Computed values

Calculations on LaCu2Ga3 in P6/mmm, no. 191 (biaxial ε∥ = +0.8%, (10-10) plane) with PET-OMat-S (machine-learned potential) (remark: without LO-TO splitting) yield a highest-frequency Γ mode without LO–TO splitting of 225 cm⁻¹.
With PBEsol+D3+SOC, we obtain for MgZnSe2 in P3m1 a hole conductivity effective mass (directional harmonic mean) of 0.327 m_0.
Calculations on HfSnGe2O8 in Cm, no. 8 with HSE03 yield a Debye temperature ΘD from the average sound velocity of 476.6 K.
With r2SCAN, we obtain for CdZn6Se7 in R3m, no. 160 a lowest zone-center optical phonon frequency (negative if imaginary) of 25.54 cm⁻¹, a lattice thermal conductivity at 300 K, averaged over x, y and z of 7.938 W/(m K), a κL (⊥ c, 300 K) of 8.863 W/(m K), a κL,c(300 K) of 6.088 W/(m K) and a Tr(κL)/3 at 300 K with zero isotopic mass variance of 8.273 W/(m K).
With SOGGA, we obtain for In3AlAsSb3 in Pm, no. 6 (remark: without LO-TO splitting) a highest-frequency Γ mode without LO–TO splitting of 312 cm⁻¹.
With BEEF-vdW, we obtain for BaLa2Pt in R3m, no. 160 a density of states N(E) averaged over approximately EF ± 0.2 eV of 1.450 states/eV per atom and an average electron speed at the Fermi level of 1.667 10⁵ m/s.
With GFN1-xTB (tight binding), we obtain for Sn2Si3Ge5 in R3m, no. 160 ([0001]–[1-100] shear strain: +0.75%) an E_strain of 0.114 meV per atom and a shear stress of 0.191 GPa.
With PBEsol, we obtain for CuMgBi in C2/m, no. 12 an average nearest-neighbor distance at the 10-coordinate Cu site of 2.924 Å.